Calculated properties

C15 Al2Lu, structure optimized with r2SCAN; LAK; mean Fermi velocity v_F: 5.69 ×10⁵ m/s
gaseous WO2(NH2)2, name: diamidodioxotungsten; binary-encounter-Bethe (BEB) theory on Hartree-Fock orbitals with an ωB97M-V threshold (remark: not checked against measurements; Hartree-Fock's electronic state may differ from DFT's); total electron-impact ionization cross section at 100 eV: 11.2 Å²; total electron-impact ionization cross section at 200 eV: 9.46 Å²; total electron-impact ionization cross section at 500 eV: 5.85 Å²; total electron-impact ionization cross section at 1000 eV: 3.62 Å²